{"formula": "monoclinic (P21/c) ZrO2 with Sn on 37.5% of the cation sites", "case": "stress-free, one quasi-random Zr20Sn12O64 cell", "xc": "r2SCAN+rVV10", "remark": "not checked against measurements; the monoclinic phase is strongly distorted", "bulk modulus K (VRH) [GPa]": 178, "G_VRH [GPa]": 74}
{"formula": "Tm-doped polar orthorhombic ZrO2 (Pca2₁) with Tm on 12.5% of cation sites and charge-compensating vacancies on 3.12% of O sites", "case": "σ = 0, single SQS configuration, Zr28Tm4O62", "xc": "DFT (PBEsol)", "remark": "not checked against measurements", "bulk modulus K (VRH) [GPa]": 198, "G_VRH [GPa]": 78}
{"formula": "In- and Ta-codoped o-HfO2 (Pca2₁), In at 6.25% and Ta at 6.25% of the cation sublattice", "case": "σ = 0, single SQS configuration, Hf28In2Ta2O64", "xc": "r2SCAN meta-GGA", "remark": "not checked against measurements", "bulk modulus K (VRH) [GPa]": 212, "G_VRH [GPa]": 113}
{"formula": "polar orthorhombic Hf0.5Zr0.5O2 (space group Pca2_1) with 6.25% of the cations replaced by Ta and 3.12% of the anions replaced by N", "case": "σ = 0, single SQS configuration, Hf15Zr15Ta2O62N2", "xc": "r2SCAN+rVV10", "remark": "not checked against measurements", "bulk modulus K (VRH) [GPa]": 222, "G_VRH [GPa]": 116}
{"formula": "P42/nmc ZrO2 with 12.5 cation% Si layered plane by plane into adjacent cation planes normal to the polar phase's b-axis", "case": "supercell of Zr28Si4O64, σ_ij = 0 for all components", "xc": "r2SCAN+rVV10", "remark": "not checked against measurements", "bulk modulus K (VRH) [GPa]": 210, "G_VRH [GPa]": 65}
{"formula": "La,Gd-codoped polar orthorhombic (Pca2_1) ZrO2 with La on 3.12% and Gd on 3.12% of the cation sites and compensating vacancies on 1.56% of the O sites", "case": "σ = 0, single SQS configuration, Zr30LaGdO63", "xc": "r2SCAN meta-GGA", "remark": "not checked against measurements", "bulk modulus K (VRH) [GPa]": 193, "G_VRH [GPa]": 97}
{"formula": "polar orthorhombic (Pca21) HfO2 with Ce on 25% of the cation sites", "case": "stress-free, one quasi-random Hf24Ce8O64 cell", "xc": "DFT (PBEsol)", "remark": "not checked against measurements", "bulk modulus K (VRH) [GPa]": 213, "G_VRH [GPa]": 91}
{"formula": "nitrogen-doped polar orthorhombic ZrO2 (space group Pca2_1), N on 3.12% of anion sites, compensating V_O on 1.56% of O sites", "case": "supercell of Zr32O61N2, σ_ij = 0 for all components", "xc": "r2SCAN+rVV10", "remark": "not checked against measurements", "bulk modulus K (VRH) [GPa]": 216, "G_VRH [GPa]": 105}